DFT results

a-InGaZnO<sub>4</sub>, O atom (bonded to 1 In, 2 Ga and 1 Zn; 3.18 Å from the defect) at interstitial H (charge +1; as a hydroxyl; nearest metals In at 2.3 Å, Ga at 2.4 Å, In at 2.5 Å, Ga at 2.6 Å and Ga at 2.9 Å); HSE06 on r2SCAN geometries (remark: such values missed their lab check; a learned potential made the glass); nuclear quadrupole coupling constant C_Q of ¹⁷O 3.90 MHz